Calculations on monoclinic BaSiO₃ (C2/c) with DFT-r2SCAN yield a bulk modulus B0 of 69 GPa.
With r²SCAN+rVV10, we obtain for cubic yttrium indium oxide (Y₃InO₆) (Ia3̄) a bulk modulus B0 of 154 GPa.
Calculations on Pb2YSbO6 (C2/c) with DFT-r2SCAN yield a bulk modulus B0 of 118 GPa.
With DFT-r2SCAN, we obtain for ScGeO (P4/nmm) a bulk modulus B0 of 108 GPa.
Calculations on triclinic PtSi₃P₂ (P1) with r²SCAN+rVV10 yield a bulk modulus B0 of 137 GPa.
With DFT-r2SCAN, we obtain for Na2HgF6 (Pnnm) a bulk modulus B0 of 27 GPa.
With r²SCAN+rVV10, we obtain for orthorhombic Li₂Tl₂GeTe₄ (Fmm2) a bulk modulus B0 of 25 GPa.
With DFT-r2SCAN, we obtain for tetragonal intermetallic Mg₄FeRh₅ (P4/mmm) a bulk modulus B0 of 141 GPa.